## hexagonal La2O3 [P-3m1], Fe on La's site, charge +2, spin 7/2, about Cs symmetry, nucleus: La with 7 O at 2.34 to 2.72 Å, 3.41 Å from the atom with the most spin, mean of 2 alike
PBEsol on HSE06 geometries results
remark: hardly checked against measurements for such a metal; not a gapped ground state in this method; the isotropic part lacks core polarization
isotropic HFCC for lanthanum-139: 5.88 MHz
anisotropic ¹³⁹La hyperfine coupling constant b (A∥ = a + 2b): 0.88 MHz